Simulation summary

rev-vdW-DF2 run on Pd7Cu4Ga (P-3m1), (10-10) surface, 7.3 Å film finished: work function = 5.14 eV
PBEsol run on Zr2TiN (P63/mmc), (10-10) surface, 11.0 Å film finished: work function = 3.54 eV
HSE06 run on intermetallic ZrNiAuAl (11-20) (P-3m1, no. 164), 10.6 Å thick layer finished: work function = 4.40 eV
r²SCAN+SOC run on intermetallic BaPdZn2 (110) (Cmcm, no. 63), 11.8 Å thick layer finished: work function = 3.56 eV
PBEsol run on cerium iridium germanide (CeIrGe3) (I4mm, no. 107), (100) slab, 4.4 Å thick layer finished: work function = 4.47 eV
HISS run on LuB2C (100) (Pbam, no. 55), 13.3 Å thick layer finished: work function = 3.28 eV
PBEsol run on FeTi2Si2 (C2/m), (010) surface, 7.5 Å film finished: work function = 4.52 eV
PBEsol run on intermetallic Pd7Au3 (110) (C2/m, no. 12), 7.6 Å thick layer finished: work function = 5.21 eV
PBEsol run on intermetallic Ti3TaMn2, (101)-oriented film, ~11 Å thick, indexed on the ordered crystal's axes, outermost Mn replaced by Cr finished: work function = 3.78 eV
rVV10 run on CoSeBr (Pmmn, no. 59), nanosheet, 2-layer finished: work function = 5.86 eV
r²SCAN+SOC run on intermetallic MgLaGa2Al (100) (I-4m2, no. 119), 8.6 Å thick layer finished: work function = 3.91 eV
TM run on calcium silver germanide (CaAg2Ge2) (I4/mmm, no. 139), (100) slab, 4.3 Å thick layer finished: work function = 3.88 eV
vdW-DF3-opt2 run on titanium niobium antimonide (TiNbSb) (I4mm, no. 107), (100) slab, 3.5 Å thick layer finished: work function = 3.95 eV
r2SCAN run on intermetallic Mg5Sc3 (100) (I4/mmm, no. 139), 5.0 Å thick layer finished: work function = 3.49 eV
HSE12s run on intermetallic PtCu2Al (110) (F-43m, no. 216), 4.2 Å thick layer finished: work function = 4.72 eV
HSE06 run on strontium ruthenium phosphide (SrRuP) (P4/nmm, no. 129), (100) slab, 10.0 Å thick layer finished: work function = 3.29 eV